Computed values

RPBE predicts that tetragonal HfCo2Si2 (space group I4/mmm, #139) (remark: not checked against measurements) has an EPC constant λ of 0.224, a λtr along the a axis of 0.251, a transport electron-phonon coupling strength λtr for current along c of 0.233 and an ω_log of 20.1 meV.